First-principles data

RbNaRuO3 in C2/c; r²SCAN; Na quadrupolar coupling constant CQ (absolute value): 1.37 MHz; maximum sodium nuclear quadrupole resonance (NQR) frequency: 0.768 MHz; Vzz at the Ru nucleus: -29.9 ×10²¹ V/m²; asymmetry parameter η of the Ru EFG tensor: 0.16; Ru quadrupolar coupling constant CQ (absolute value): 332 MHz; maximum ruthenium nuclear quadrupole resonance (NQR) frequency: 99.2 MHz
Sr2PdZn4Si3 in P-4m2; r²SCAN; Pd quadrupolar coupling constant CQ (absolute value): 133 MHz; maximum palladium nuclear quadrupole resonance (NQR) frequency: 39.9 MHz
CsRbFeCl4 in P-1; r²SCAN+U+rVV10; Rb quadrupolar coupling constant CQ (absolute value): 11.1 MHz; maximum rubidium nuclear quadrupole resonance (NQR) frequency: 6.20 MHz; Vzz at the Fe nucleus: 19.0 ×10²¹ V/m²; asymmetry parameter η of the Fe EFG tensor: 0.13
Y3MgCo in P-1; r²SCAN; Co quadrupolar coupling constant CQ (absolute value): 17.5 MHz; maximum cobalt nuclear quadrupole resonance (NQR) frequency: 3.62 MHz
CaMn2C2 in Fddd; r²SCAN; Mn quadrupolar coupling constant CQ (absolute value): 35.3 MHz; maximum manganese nuclear quadrupole resonance (NQR) frequency: 10.3 MHz; Vzz at the C nucleus: 1.51 ×10²¹ V/m²; asymmetry parameter η of the C EFG tensor: 0.91
NaUZrSe4 in Imma; r²SCAN+rVV10; Zr quadrupolar coupling constant CQ (absolute value): 10.8 MHz; maximum zirconium nuclear quadrupole resonance (NQR) frequency: 2.91 MHz
Cs2RbNiBr6 in P-3m1; r²SCAN+U+rVV10; Rb quadrupolar coupling constant CQ (absolute value): 21.0 MHz; maximum rubidium nuclear quadrupole resonance (NQR) frequency: 10.5 MHz; Vzz at the Ni nucleus: 0.14 ×10²¹ V/m²; asymmetry parameter η of the Ni EFG tensor: 0.00; Ni quadrupolar coupling constant CQ (absolute value): 0.535 MHz; maximum nickel nuclear quadrupole resonance (NQR) frequency: 0.267 MHz
Zr2PtAl3 in P63/mmc; r²SCAN; Al quadrupolar coupling constant CQ (absolute value): 4.22 MHz; maximum aluminum nuclear quadrupole resonance (NQR) frequency: 1.20 MHz